Computed values

| Formula | Space group | Case | Functional | Remark | Result | experiment |
|---|---|---|---|---|---|---|
| (111)-oriented La2NiGa6 surface | Fm-3m, #225 | slab thickness = 10.2 Å | BEEF-vdW | - | density of states within about 0.2 eV of the Fermi level 0.577 states/eV per atom | - |
| Co2AuS4 | I41/amd, #141 | neutral vacant Au site, supercell size: 28 atoms | r²SCAN | - | mean outward shift of the defect site's first shell of neighbours -0.050 Å; largest shift of a host atom 0.051 Å | - |
| Sc6IrSb2 | P31m, #157 | - | r²SCAN | - | lattice constant a 7.677 Å; lattice constant c 3.942 Å | - |
| cubic perovskite KVF3 | - | - | DFT-LDA | not the ground state | largest spin moment on one atom 2.384 μB | - |
| TaMo3Se2S4Te2 | Cm, #8 | - | HSE06+D3(BJ) | doubtful: it includes the strain energy of another functional's geometry | energy of mixing from TaMo3Se6Te2 and TaMo3S6Te2 in the Cm structure -5.992 meV/atom | - |
| (10-11)-oriented Sn4SbP2 surface | R-3m, #166 | slab thickness = 7.0 Å | optB88-vdW | - | density of states within about 0.2 eV of the Fermi level 0.322 states/eV per atom | - |
| Ca3Mg3In8 | C2/m, #12 | neutral vacant Mg site (next to 6 In and 2 Mg), 28-atom simulation cell, with respect to the elemental phases | GGA-PBEsol | - | formation energy 0.47 eV | - |
| Hf2AlN MAX phase | P63/mmc | neutral N interstitial, 32-atom cell, from the pure elements | HSE | doubtful: it includes the strain energy of another functional's geometry | formation energy -0.36 eV | - |
| InAl2P2As | - | (100) film, about 8 Å thick (on the ordered crystal's own axes), with Sb for the outermost As | sX-LDA | - | calculated smallest direct gap 1.445 eV | - |
| Sn3PtS5Te3 | Cm, #8 | neutral vacant S site (site 5 of 5), supercell size: 24 atoms | rVV10 | - | mean outward shift of the defect site's first shell of neighbours 0.023 Å; largest shift of a host atom 1.550 Å | - |
| TaN | P-62m | Ga substituting for Ta (6-fold site), 1 in 18 | GGA-PBEsol | - | substitution energy 4.23 eV | - |
| Sr3Mg2Zn7 | C2/m | (100) surface, 9.3 Å film | r²SCAN | - | surface energy 0.70 J/m² | - |
| Rb2Co2NiS4 | Fmmm, #69 | Fe dopant on a Ni site, 1 in every 4 substituted | PET-OMat-S (machine-learned potential) | - | substitution energy 0.11 eV | - |
| Ba2YS3 | P-3m1 | (10-10) surface, 14.4 Å film | GGA-PBEsol | - | work function 2.45 eV | - |
| (100)-oriented Au2GeSb surface | Pmmn, #59 | slab thickness = 12.5 Å | r²SCAN | - | surface energy 0.61 J/m² | - |
| PtNi5Sn2 | I4/mmm, #139 | In dopant on a Sn site, 1 in every 8 substituted | r²SCAN | - | substitution energy 0.26 eV | - |
| β-Y2Si2O7 | C2/m | Zn substituting for Si, 1 in 6 | r²SCAN+D3(BJ) | - | substitution energy 9.78 eV | - |
| Ti3Cu4Si2 | P-62m | (10-10) surface, 5.2 Å film | GGA-PBEsol | - | density of states within about 0.2 eV of the Fermi level 0.955 states/eV per atom | - |
| KSnH | P21/m, #11 | - | HSE | - | formation energy -0.21 eV per atom | - |
| (100)-oriented Nb2Ti3C5 surface | C2/m, #12 | slab thickness = 17.8 Å | r²SCAN+SOC | - | density of states within about 0.2 eV of the Fermi level 0.291 states/eV per atom | - |
| orthorhombic LaTiO3 | - | P dopant on an O site (4-fold site), 1 in every 24 substituted | r²SCAN+D3(BJ)-ATM | - | density of states within about 0.4 eV of the Fermi level 0.429 states/eV per atom | - |
| HfN | P63/mmc | (10-10) surface, 10.8 Å film | GGA-PBEsol | - | work function 3.82 eV | HfN (Fm-3m): work function = 3.7 eV |
| Pd5Se | C2/m, #12 | - | GGA-PBEsol | - | density of states within about 0.2 eV of the Fermi level 0.739 states/eV per atom | - |
| Cu6MnO8 | I4/mmm, #139 | Al dopant on a Cu site, 1 in every 12 substituted | r²SCAN+rVV10 | doubtful: it includes the strain energy of another functional's geometry | substitution energy -4.29 eV | - |
| Sr2Pd5Au5 | Pmmm, #47 | Ca dopant on a Sr site (next to 6 Au and 12 Pd), 1 in every 4 substituted | r²SCAN | - | density of states within about 0.4 eV of the Fermi level 0.422 states/eV per atom | - |
| CsBF4 | Pnma | Ra substituting for Cs, 1 in 4 | SCAN+rVV10 | doubtful | net spin moment of the cell 0.500 μB; largest spin moment on one atom 0.061 μB | - |
| Zr2TaFe | P4mm, #99 | - | GGA-PBEsol | - | net magnetic moment 0.16 μB per atom | - |
| Zn3S2Se | P3m1, #156 | N dopant on a S site (site 1 of 2), x_N = 25% | GGA-PBEsol | doubtful: the moment doesn't fit the electron count, so bands are partly filled on this k-mesh | net spin moment of the cell 0.642 μB; largest spin moment on one atom 0.403 μB | - |
| CsK2YbP2O8 | P-3m1, #164 | N dopant on an O site (site 1 of 2), 1 in every 16 substituted | GGA-PBEsol | 4f levels left out; 4f moments left out | net spin moment of the cell 1.001 μB; largest spin moment on one atom 0.518 μB | - |
| (110)-oriented TaMoNiAl surface | F-43m, #216 | slab thickness = 10.8 Å | GGA-PBEsol | - | density of states within about 0.2 eV of the Fermi level 0.816 states/eV per atom | - |
| Ti2TaSi4Ge2 | C2 | - | GGA-PBEsol | - | volume 14.5 Å³ per atom | - |
| Ca6Pt5Au | Immm, #71 | - | HSE | - | density of states within about 0.4 eV of the Fermi level 0.185 states/eV per atom | - |